Calculated properties

Within r2SCAN+rVV10, the cubic ZrO₂(110) (distorted by relaxation)/RuO₂(100) interface (remark: an idealized interface; this method failed its lab check) is found to have a clamped-ion inverse interface capacitance of 3.7 m²/F and an excess equivalent oxide thickness Δteq at fixed ionic positions of 1.3 Å. Within r2SCAN+rVV10, the Fe₃C(110)/Mg₃Sb₂(10-11) interface is found to have a shortest nearest-neighbour distance across the interface of 2.29 Å and an interface dipole Δ of 0.92 eV. Within r2SCAN+rVV10, the Re(10-10)–ML Bi₂Te₃ interface (remark: the sheet didn't stay whole) is found to have an unrelaxed work of separation W_sep of 3.428 J/m2, a vertical distance between the monolayer and the surface of 1.908 Å, a contact work function of 4.844 eV and a vacuum level with the sheet relative to that without it of -0.270 eV. the In(101)/Bi₂Se₃(0001) interface was studied in r2SCAN+rVV10 (remark: this method failed a lab check: work of separation), where its work of separation (WoS) equals 0.46 J/m2. the SiSe₂(010)/PdSe₂(001) interface was studied in r2SCAN+rVV10, where its work of separation (WoS) equals 0.29 J/m2, its shortest nearest-neighbour distance across the interface equals 3.38 Å and its interface dipole Δ equals -0.22 eV. the junction between Hg₀.₅₆₂₅Cd₀.₃₁₂₅Mg₀.₁₂₅Te and CdTe, pseudomorphic on CdTe(001) was studied in HSE06 + spin-orbit coupling, where its electron barrier from the first layer into the second layer equals 0.561 eV, its hole barrier from the first layer into the second layer equals 0.199 eV, its calculated band gap Eg of the first layer equals 0.506 eV and its calculated band gap Eg of the second layer equals 1.266 eV. Within r2SCAN+rVV10, the Zr(10-11)/SnSe(100) [Pnma] interface (remark: this method failed a lab check: work of separation) is found to have a work of separation (WoS) of 2.65 J/m2. Within r2SCAN+rVV10, Pm-3m HfRu(111) on P63/mmc Hf2S(0001) is found to have a work of separation (WoS) of 4.80 J/m2, a shortest nearest-neighbour distance across the interface of 2.49 Å and a Φ(film) − Φ(substrate) of -0.34 eV.